First-principles data

[ωB97M-V/SMD//B3LYP-D4] first transition state in the aqueous cleavage of the Ge-Ge bond of Ge(OGeH3)2(GeH3)-GeH3 (a cluster model of germanium under its native oxide) by OH⁻, 3 further explicit waters, etchant at 1 mol/L, associative path; at this point: Ge-O forms: Wiberg bond index of the Ge–Ge bond to the leaving group = 0.93, charge of the central Ge in Knizia's intrinsic atomic orbital scheme = 0.89 e, IAO charge on the leaving Ge = 0.26 e, Wiberg bond order (WBO) of the forming germanium–oxygen bond = 0.04